HSE06 hybrid DFT run on zinc blende silicon carbide, substitutional Cu on the Si site, 3C polytype, charge 0, spin 3/2, about Td symmetry, nucleus: C with 4 Si at 1.88 to 1.89 Å, 4.76 Å from the atom with the most spin, mean of 12 alike finished: A_iso(¹³C) = 3.96 MHz, dipolar ¹³C hyperfine coupling constant T (A∥ = a_iso + 2T) = 1.33 MHz, spin density integrated over the atom's Voronoi cell = 0.034 electrons, s-projected spin magnetization within the atom's PAW sphere = 0.002 electrons, integrated p spin density inside the atomic PAW sphere = 0.020 electrons
DD-PBE0 on HSE06 geometries run on C (space group Fd-3m), B on C's site next to Si on C's site, charge 0, spin 1/2, about C3v symmetry, nucleus: C with 3 C at 1.52 to 1.53 Å and 1 Si at 1.73 Å, 2.9 Å from the atom with the most spin, mean of 3 alike finished: A_iso(¹³C) = 5.65 MHz, dipolar ¹³C hyperfine coupling constant T (A∥ = a_iso + 2T) = 3.41 MHz, spin density integrated over the atom's Voronoi cell = 0.023 electrons